compound & space group & case & theory & remark & result \\
\hline
Sr$_{2}$PdIn$_{2}$(010) surface & C2/m & 8.8 Å film & r2SCAN & - & mean distance to the nearest neighbour 2.894 Å; distance between the film's outermost nuclei 7.238 Å; shortest distance between two atoms 2.649 Å \\
BaAs$_{2}$P(001) surface & C2/m & 4.5 Å film & HSE06 & - & mean distance to the nearest neighbour 2.564 Å; distance between the film's outermost nuclei 3.053 Å; shortest distance between two atoms 2.271 Å \\
potassium hexafluoroantimonate(V) & Fm$\bar{3}$m & (001) slab, 13.6 Å film & PBEsol & - & mean distance to the nearest neighbour 1.992 Å; distance between the film's outermost nuclei 12.94 Å; shortest distance between two atoms 1.887 Å \\
Sc$_{4}$GeO$_{8}$(100) surface & C2/m & 10.1 Å film & HSE06 & - & mean distance to the nearest neighbour 1.930 Å; distance between the film's outermost nuclei 7.734 Å; shortest distance between two atoms 1.737 Å \\
Cd$_{5}$HgTe$_{6}$(100) surface & C2 & 13.8 Å film & HSE06 & - & mean distance to the nearest neighbour 2.799 Å; distance between the film's outermost nuclei 12.07 Å; shortest distance between two atoms 2.778 Å \\
BaCu4P2 & R-3m & (10-11) surface, 3.4 Å film & r2SCAN & - & mean distance to the nearest neighbour 2.340 Å; distance between the film's outermost nuclei 3.068 Å; shortest distance between two atoms 2.141 Å \\
Sc3Sb2Te & - & (010) film, about 12 Å thick ({110} on the underlying cubic axes), with As for the outermost Sb & PBEsol & - & mean distance to the nearest neighbour 2.777 Å; height between the outermost atoms 10.18 Å; distance from a replaced site to the nearest atom of the rest of the film 2.688 Å \\
Mg$_{3}$HfTi$_{2}$N$_{6}$(010) surface & C2/m & 4.6 Å film & HSE06 & - & mean distance to the nearest neighbour 2.022 Å; distance between the film's outermost nuclei 3.116 Å; shortest distance between two atoms 1.919 Å \\
CuAlF6 & R-3 & (11-20) surface, 9.7 Å film & r2SCAN & - & mean distance to the nearest neighbour 1.778 Å; distance between the film's outermost nuclei 10.22 Å; shortest distance between two atoms 1.657 Å \\
Sc$_{2}$Cu$_{2}$Zn(100) surface & P4/mbm & 7.0 Å film & r2SCAN & - & mean distance to the nearest neighbour 2.594 Å; distance between the film's outermost nuclei 5.669 Å; shortest distance between two atoms 2.501 Å \\
Sc$_{6}$Te$_{2}$Se(010) surface & C2/m & 5.7 Å film & r2SCAN & - & mean distance to the nearest neighbour 2.770 Å; distance between the film's outermost nuclei 4.243 Å; shortest distance between two atoms 2.564 Å \\
Ag2GaBO4 & I-4 & (100) surface, 9.7 Å film & HSE06 & - & mean distance to the nearest neighbour 1.704 Å; distance between the film's outermost nuclei 9.731 Å; shortest distance between two atoms 1.433 Å \\
FePd$_{2}$Cu(100) surface & I4/mmm & 5.8 Å film & PBEsol & - & mean distance to the nearest neighbour 2.569 Å; distance between the film's outermost nuclei 3.875 Å; shortest distance between two atoms 2.543 Å \\
CoAg$_{2}$Al$_{2}$(11$\bar{2}$0) surface & R3m & 5.6 Å film & r2SCAN & - & mean distance to the nearest neighbour 2.529 Å; distance between the film's outermost nuclei 4.294 Å; shortest distance between two atoms 2.314 Å \\
Hf$_{3}$VS$_{2}$Se$_{6}$ & Cm & isolated sheet, 2 layers & r²SCAN+D3(BJ) & - & mean distance to the nearest neighbour 2.545 Å; height between the outermost atoms 9.305 Å; mean spacing of the layers 6.095 Å \\
ScZr$_{2}$Fe & - & (001)-oriented slab, about 8 Å thick (on the ordered crystal's own axes), with Co for the outermost Fe & PBEsol & - & mean distance to the nearest neighbour 2.467 Å; height between the outermost atoms 7.238 Å; distance from a replaced site to the nearest atom of the rest of the film 2.453 Å \\
Ti$_{4}$Co$_{5}$Cu(101) surface & P4/mmm & 8.7 Å film & r2SCAN & doubtful & mean distance to the nearest neighbour 2.429 Å; distance between the film's outermost nuclei 8.356 Å; shortest distance between two atoms 2.344 Å \\
LaAu$_{2}$(110) surface & Imma & 7.8 Å film & r2SCAN & - & mean distance to the nearest neighbour 2.874 Å; distance between the film's outermost nuclei 6.960 Å; shortest distance between two atoms 2.761 Å \\
americium phosphide(001) surface & Fm$\bar{3}$m & 14.0 Å film & PBEsol & - & mean distance to the nearest neighbour 2.793 Å; distance between the film's outermost nuclei 11.21 Å; shortest distance between two atoms 2.785 Å \\
PdAgSn2 & P-3m1 & (10-10) surface, 10.8 Å film & r2SCAN & - & mean distance to the nearest neighbour 2.713 Å; distance between the film's outermost nuclei 9.383 Å; shortest distance between two atoms 2.657 Å \\
Hf$_{2}$PdNi$_{3}$Al$_{2}$(11$\bar{2}$0) surface & P3m1 & 8.2 Å film & r2SCAN & - & mean distance to the nearest neighbour 2.465 Å; distance between the film's outermost nuclei 6.292 Å; shortest distance between two atoms 2.372 Å \\
NbSe$_{5}$ & Cmcm & isolated sheet, 2 layers & r²SCAN+D3(BJ) & - & mean distance to the nearest neighbour 2.510 Å; height between the outermost atoms 11.54 Å; mean spacing of the layers 6.780 Å \\
HgZn$_{4}$Te$_{5}$(100) surface & Imm2 & 6.5 Å film & HSE06 & - & mean distance to the nearest neighbour 2.631 Å; distance between the film's outermost nuclei 4.981 Å; shortest distance between two atoms 2.595 Å \\
WIrRh(010) surface & P2$_{1}$/m & 6.5 Å film & r2SCAN & - & mean distance to the nearest neighbour 2.614 Å; distance between the film's outermost nuclei 4.268 Å; shortest distance between two atoms 2.590 Å \\